HSE06 hybrid DFT run on double perovskite Cs₂NaLuBr₆ finished: ΔEf = -2.0 eV/atom